When the gas-phase dissociative electron attachment e⁻ + Ni(dmap) → Ni⁻ + dmap (dmap: 1-dimethylamino-2-propoxo) is calculated with B2GP-PLYP-D3(BJ)//ωB97X-D3(BJ) (remark: not checked against measurements; the double hybrid and the other functionals disagree; spin-contaminated; an electronic state is unsure), the thermochemical threshold energy at 0 K is 1.80 eV.

When the gas-phase dissociative electron attachment e⁻ + Cp → C5H4⁻ (SMILES [C]1C=CC=C1) + H (parent molecule: cyclopentadienyl radical) is calculated with r²SCAN-D4//ωB97X-D3(BJ) (remark: not checked against measurements), the thermochemical threshold energy at 0 K is 2.99 eV.

We ran ωB97M-V/C-PCM//B3LYP-D4 on the splitting of the silicon–nitrogen bond of Si(NH₂)₂-NH in the Si(NH₂)₂NH(SiH₂NH) ring, a molecular model of silicon nitride, on reaction with H₃PO₄ in water (associative pathway, 3 additional explicit waters, etchant concentration 1 mol/L) (remark: this method missed its lab check; ωB97M-V's Si-N barriers are far below those from measured etch rates) and found that its Gibbs energy barrier at 25 °C (largest rise from the reactants or any minimum reached first) is 16.4 kJ/mol and its log10 of the Eyring rate per bond in s⁻¹ (25 °C, 1 mol/L of etchant) is 9.9.

When CF₃ adsorbed on a bare NiSi(010) slab, Pnma convention with the shortest lattice constant along b (intact molecule, surface coverage 0.89 nm^-2) is calculated with r²SCAN+rVV10 (remark: the thin slab distorts; the surface is metastable, as it has a lower form; at best metastable, as a reacted form is lower in r2SCAN+rVV10), the shortest bond from adsorbate C to surface Si is 1.96 Å and the largest change in C-F bond length on adsorption is 0.039 Å.

When an O atom (bonded to 1 Ga and 2 Zn; 2.53 Å from the defect) at an O vacancy holding one H (charge -1; as H on metal; the missing O was bonded to 2 In and 1 Zn; nearest metals In at 1.7 Å, In at 2.1 Å, Zn at 2.1 Å, In at 3.4 Å and In at 3.5 Å) in amorphous 4:2:3 indium-gallium-zinc oxide is calculated with DFT-r2SCAN (remark: such values missed their lab check; a learned potential made the glass; metals trap two of the electrons, and in HSE06 such forms are almost never as stable as charge +1), the quadrupole coupling C_Q of ¹⁷O is 4.25 MHz and the field-gradient asymmetry η is 0.73.

When osmium on the zirconium site in monoclinic ZrO₂ (overall spin moment 2 μB when the defect charge is 0, 1 μB when it is -1) is calculated with DD-r²SCAN + one-dimensional multiphonon theory with HSE06 coupling (remark: depends on where the coupling is taken; such values missed their lab check badly, and real capture can be far faster), the direct multiphonon capture cross-section at 300 K (electron capture at charge 0) is 1e-17 cm².

We ran DD-PBE0 on HSE06 geometries on tantalum at an interstitial site in monoclinic HfO₂ (P2₁/c, #14) (charge 0, spin 1/2, about C1 symmetry, nucleus: Hf with 7 O at 2.03 to 2.26 Å, 5.19 Å from the atom with the most spin) (remark: hardly checked against measurements for such a metal; the orbital term is left out, and may be large; the isotropic part lacks core polarization) and found that its isotropic ¹⁷⁷Hf hyperfine coupling a is 11.2 MHz and its axial ¹⁷⁷Hf hyperfine coupling b (A∥ = a + 2b) is 0.48 MHz.

When bis(ethylcyclopentadienyl)ruthenium adsorbed on a full inhibitor layer of 1,2-ethanedithiol (bound by ethanedithiol → C2H5S2* + ½ H2; 3.2 per nm²) on Ru (0001), bare (A = 1.57 nm² per cell) is calculated with transition-state theory on r²SCAN+rVV10 (remark: not checked against measurements; with estimated vibrations), the Arrhenius activation energy of molecular desorption (250 °C) is 0.68 eV, the log10 of the prefactor of molecular desorption in s⁻¹ (250 °C) is 18.2, the log10 of the rate constant of molecular desorption in s⁻¹ (150 °C) is 10.1, the log10 of the rate constant of molecular desorption in s⁻¹ (250 °C) is 11.7 and the log10 of the rate constant of molecular desorption in s⁻¹ (350 °C) is 12.7.

We ran HSE06 on r²SCAN geometries on an O atom (of a hydroxyl; neighbours In at 2.17 Å (which has 6 O), In at 2.17 Å (6 O); H at 0.973 Å; 0.97 Å from the defect) at interstitial H (charge +1; as a hydroxyl; nearest metals In at 2.4 Å, In at 2.6 Å, Ga at 2.9 Å, Ga at 3.0 Å and Zn at 3.2 Å) in a-InGaZnO₄ at a low density of 5.24 g/cm³ (remark: such values missed their lab check; a learned potential made the glass) and found that its quadrupole coupling C_Q of ¹⁷O is -5.68 MHz and its field-gradient asymmetry η is 0.73.

When the reaction triazole → C2H2N3* + H* (by N-H scission, opening one of the surface's Si-O bonds; triazole = 1,2,4-triazole) on methylated amorphous SiO₂ with 2.8 Si-CH₃/nm² and 1.4 OH/nm² (model of SiOCH) (A = 1.45 nm², P = 10 Pa) is calculated with transition-state theory on r²SCAN+rVV10 (remark: this method missed its lab check on sticking probabilities; one patch of a glass that a learned potential made; the slab may have a lower form; with estimated vibrations), the log10 of the prefactor of the reaction from the adsorbed state in s⁻¹ (250 °C) is 12.1 and the log10 of the rate constant of the reaction from the adsorbed state in s⁻¹ (250 °C) is -8.4.

When the gas-phase dissociative ionization e⁻ + SiF4(PMe3) → SiF4 + PMe3⁺ + 2 e⁻ is calculated with B2GP-PLYP-D3(BJ)//ωB97X-D3(BJ) (remark: not checked against measurements), the thermochemical threshold energy at 0 K is 7.86 eV.

When MoO₂Br₂* → MoOBr₂* + O* on Mo(110) already carrying 3.6 × 10¹⁴ Br adatoms/cm² (in-plane cell area 1.12 nm²) is calculated with harmonic transition-state theory on RPBE//rev-vdW-DF2 (remark: the layer rearranges into a higher form than its reference, and a lower one may exist; it may split as it lands; may be too fast, as any rise to the separated fragments isn't counted), the log10 of the forward rate constant in s⁻¹ (200 °C) is 6.5, the log10 of the forward rate constant in s⁻¹ (300 °C) is 7.6 and the log10 of the forward rate constant in s⁻¹ (400 °C) is 8.4.